Computed values

crystal & case & theory & remark & result \\
\hline
neutral Li atom interacting with a neutral Rh atom in vacuum & pair energy minus the sum of the isolated-atom energies, lowest state found & scalar-relativistic r²SCAN & not checked against measurements & interatomic potential energy U(r) at r = 0.8 Å 59.27 eV; interatomic potential energy U(r) at r = 0.9 Å 35.58 eV; interatomic potential energy U(r) at r = 1 Å 21.18 eV; interatomic potential energy U(r) at r = 1.1 Å 12.55 eV; interatomic potential energy U(r) at r = 1.2 Å 7.452 eV; interatomic potential energy U(r) at r = 1.3 Å 4.465 eV \\
neutral Ga atom interacting with a neutral Ir atom in vacuum & pair energy minus the sum of the isolated-atom energies, lowest state found & scalar-relativistic LDA & not checked against measurements & interatomic potential energy U(r) at r = 0.8 Å 468.2 eV; interatomic potential energy U(r) at r = 0.9 Å 281.9 eV \\
neutral B atom interacting with a neutral Ga atom in vacuum & pair energy minus the sum of the isolated-atom energies, lowest state found & scalar-relativistic CCSD(T) & not checked against measurements & interatomic potential energy U(r) at r = 0.8 Å 67.74 eV; interatomic potential energy U(r) at r = 0.9 Å 43.66 eV; interatomic potential energy U(r) at r = 1 Å 28.75 eV; interatomic potential energy U(r) at r = 1.1 Å 18.98 eV; interatomic potential energy U(r) at r = 1.2 Å 11.97 eV; interatomic potential energy U(r) at r = 1.3 Å 7.214 eV \\
an isolated pair of neutral Fe and I atoms & lowest electronic state found, relative to the separate atoms & scalar-relativistic LDA & not checked against measurements & interatomic potential energy U(r) at r = 0.3 Å 8549.3 eV; interatomic potential energy U(r) at r = 0.35 Å 5773.7 eV; interatomic potential energy U(r) at r = 0.4 Å 4040.4 eV; interatomic potential energy U(r) at r = 0.45 Å 2905.7 eV; interatomic potential energy U(r) at r = 0.5 Å 2085.0 eV; interatomic potential energy U(r) at r = 0.6 Å 1116.0 eV \\
neutral O atom interacting with a neutral Sr atom in vacuum & pair energy minus the sum of the isolated-atom energies, lowest state found & scalar-relativistic CCSD(T) & not checked against measurements & interatomic potential energy U(r) at r = 1.6 Å -2.041 eV \\
an isolated pair of neutral Li and Ru atoms & lowest electronic state found, relative to the separate atoms & scalar-relativistic LDA & not checked against measurements & interatomic potential energy U(r) at r = 1.4 Å 1.852 eV; interatomic potential energy U(r) at r = 1.5 Å 0.763 eV; interatomic potential energy U(r) at r = 1.6 Å -0.088 eV; interatomic potential energy U(r) at r = 1.8 Å -1.021 eV; interatomic potential energy U(r) at r = 2 Å -1.769 eV \\
neutral Ar atom interacting with a neutral Sr atom in vacuum & pair energy minus the sum of the isolated-atom energies, lowest state found & scalar-relativistic LDA & not checked against measurements & interatomic potential energy U(r) at r = 1.2 Å 66.54 eV; interatomic potential energy U(r) at r = 1.3 Å 47.02 eV; interatomic potential energy U(r) at r = 1.4 Å 33.26 eV; interatomic potential energy U(r) at r = 1.5 Å 23.63 eV; interatomic potential energy U(r) at r = 1.6 Å 16.76 eV; interatomic potential energy U(r) at r = 1.8 Å 8.294 eV \\
neutral Ca atom interacting with a neutral V atom in vacuum & pair energy minus the sum of the isolated-atom energies, lowest state found & scalar-relativistic PBE0 & not checked against measurements & interatomic potential energy U(r) at r = 1.8 Å 2.358 eV; interatomic potential energy U(r) at r = 2 Å 0.936 eV; interatomic potential energy U(r) at r = 2.2 Å 0.240 eV; interatomic potential energy U(r) at r = 2.4 Å -0.080 eV \\
an isolated pair of neutral Mo and Hf atoms & lowest electronic state found, relative to the separate atoms & scalar-relativistic PBE0 & not checked against measurements; lacks spin-orbit coupling, which matters here & interatomic potential energy U(r) at r = 1.1 Å 125.2 eV; interatomic potential energy U(r) at r = 1.2 Å 75.19 eV; interatomic potential energy U(r) at r = 1.3 Å 44.51 eV; interatomic potential energy U(r) at r = 1.4 Å 25.56 eV; interatomic potential energy U(r) at r = 1.5 Å 13.99 eV; interatomic potential energy U(r) at r = 1.6 Å 7.173 eV \\
neutral He atom interacting with a neutral Ge atom in vacuum & pair energy minus the sum of the isolated-atom energies, lowest state found & scalar-relativistic LDA & not checked against measurements & interatomic potential energy U(r) at r = 2.2 Å -0.077 eV; interatomic potential energy U(r) at r = 2.4 Å -0.086 eV \\
neutral Be atom interacting with a neutral F atom in vacuum & pair energy minus the sum of the isolated-atom energies, lowest state found & scalar-relativistic PBE0 & not checked against measurements & interatomic potential energy U(r) at r = 0.05 Å 7544.3 eV; interatomic potential energy U(r) at r = 0.07 Å 4847.3 eV; interatomic potential energy U(r) at r = 0.1 Å 2928.1 eV; interatomic potential energy U(r) at r = 0.125 Å 2076.5 eV; interatomic potential energy U(r) at r = 0.15 Å 1532.1 eV; interatomic potential energy U(r) at r = 0.2 Å 899.7 eV \\
neutral Cl atom interacting with a neutral Pd atom in vacuum & pair energy minus the sum of the isolated-atom energies, lowest state found & scalar-relativistic CCSD(T) & not checked against measurements & interatomic potential energy U(r) at r = 0.3 Å 5550.1 eV; interatomic potential energy U(r) at r = 0.35 Å 3842.8 eV; interatomic potential energy U(r) at r = 0.4 Å 2675.2 eV; interatomic potential energy U(r) at r = 0.45 Å 1917.9 eV; interatomic potential energy U(r) at r = 0.5 Å 1413.4 eV; interatomic potential energy U(r) at r = 0.6 Å 816.8 eV \\
neutral As atom interacting with a neutral Sr atom in vacuum & pair energy minus the sum of the isolated-atom energies, lowest state found & scalar-relativistic Hartree-Fock & not checked against measurements & interatomic potential energy U(r) at r = 0.7 Å 625.8 eV; interatomic potential energy U(r) at r = 0.8 Å 380.2 eV; interatomic potential energy U(r) at r = 0.9 Å 245.3 eV; interatomic potential energy U(r) at r = 1 Å 164.1 eV; interatomic potential energy U(r) at r = 1.1 Å 111.4 eV; interatomic potential energy U(r) at r = 1.2 Å 75.84 eV \\
an isolated pair of neutral Se and Pt atoms & lowest electronic state found, relative to the separate atoms & scalar-relativistic PBE0 & not checked against measurements; lacks spin-orbit coupling, which matters here & interatomic potential energy U(r) at r = 1.1 Å 130.2 eV; interatomic potential energy U(r) at r = 1.2 Å 79.57 eV; interatomic potential energy U(r) at r = 1.3 Å 48.04 eV; interatomic potential energy U(r) at r = 1.4 Å 28.15 eV; interatomic potential energy U(r) at r = 1.5 Å 15.50 eV; interatomic potential energy U(r) at r = 1.6 Å 7.470 eV \\
neutral Sn atom interacting with a neutral Re atom in vacuum & pair energy minus the sum of the isolated-atom energies, lowest state found & scalar-relativistic LDA & not checked against measurements & interatomic potential energy U(r) at r = 0.9 Å 449.4 eV; interatomic potential energy U(r) at r = 1 Å 282.6 eV \\
neutral Cd atom interacting with a neutral Sb atom in vacuum & pair energy minus the sum of the isolated-atom energies, lowest state found & scalar-relativistic LDA & not checked against measurements & interatomic potential energy U(r) at r = 2.4 Å -0.284 eV; interatomic potential energy U(r) at r = 2.6 Å -0.438 eV; interatomic potential energy U(r) at r = 2.8 Å -0.575 eV \\